Calculated properties

insertion of AlBr into the H₃C–SiH₃ bond; ωB97M-V (Psi4); insertion barrier height: 185.07 kJ/mol; energy of reaction: -54.50 kJ/mol; singlet–triplet gap of the inserting species: 308.42 kJ/mol